Calculated properties

Within MACE-MPA-0 (machine-learned potential), SnAg2Au [P-6m2] is found to have a lowest zone-centre optic mode frequency (negative when imaginary) of 40.86 cm⁻¹.
TiAl3-type TaPd3 was studied in EAM (force field), where its stiffness matrix element C11 equals 204.4 GPa, its stiffness matrix element C12 equals 249.9 GPa, its stiffness matrix element C13 equals 171.7 GPa, its stiffness matrix element C33 equals 217.4 GPa and its stiffness matrix element C44 equals 53.71 GPa.
SnGe4S3Te2 [R3m] (-1.5% uniaxial strain along [1-100]) was studied in rev-vdW-DF2, where its mean strain normal to the load axis equals 0.563 %.
Within PET-OMat-S (machine-learned potential), an atomically thin sheet of CrPSe4 (+3% biaxial strain in its plane) is found to have an E(ε) − E(0) of 11.13 meV per atom and an average in-plane stress (tensile positive) of 1.492 N/m.